Li3BO3 [P21/c], Li vacancy, site 4e at 0.22 0.02 0.89, in the growth that favours it most by r²SCAN with HSE06 band edges (remark: further charges may be stable) => formation energy with Fermi level in mid gap -0.45 eV
wurtzite ZnO [P63mc], Sn on Zn's site next to Sn on Zn's site by PBE0 (remark: Sn_Zn–Sn_Zn(+4) may not be converged) => metastable transition level above valence band (+4/+3) 1.91 eV
Co6GaAl5 [#65], (021) slab, outermost layer Co, subsurface Ga and, on the other side, outermost layer Al, subsurface Co, Al, Co, Al, Co, Al, Co and Al by r²SCAN => mean surface energy 2.62 J/m², mean tensile surface stress averaged over directions 1.7 N/m
MgO, sodium substitutional on magnesium (Na_Mg), optimal growth conditions for forming the defect by r²SCAN with HSE06 band edges (remark: further charges may be stable) => formation energy with Fermi level in mid gap -0.68 eV
Sr2B5O9(OH)·H2O [P1], Be on B's site, site 1a at 0.35 0.16 0.42 by r²SCAN with HSE06 band edges (remark: further charges may be stable) => emission width at 300 K (electron capture at charge 0) 0.89 eV
Sr2Mg17 [P63/mmc], (0001) surface, ending in Mg over 3 Mg and, on the other side, ending in Sr2Mg6 over Mg by r²SCAN => mean surface energy 0.75 J/m², mean tensile surface stress averaged over directions 0.3 N/m
Li2CdSnS4 [#31], antimony substitutional on tin (Sb_Sn) by r²SCAN with HSE06 band edges => emission width at 300 K (hole capture at charge 0) 0.46 eV
Cu2GeSe3 [#9], fluorine substitutional on selenium (F_Se), at (0.38, 0.08, 0.13) on Wyckoff site 4a, growth optimized to form this defect by r²SCAN with HSE06 band edges (remark: further charges may be stable) => formation energy with Fermi level at valence band top (charge -1) 1.92 eV